Calculated properties

SiO2 with the GME topology at 250 K and 2.5 bar, binary CF4/N2, feed y_CF4 = 10%, p_des = 0.02 bar | PBE-D4 | working capacity ΔN: 0.408 mmol/g
AlPO4 (framework type CAN) at T = 352 K and p = 3.6 bar, binary CF4/N2, feed y_CF4 = 10%, p_des = 0.02 bar | PBE-D4 | working capacity ΔN: 0.549 mmol/g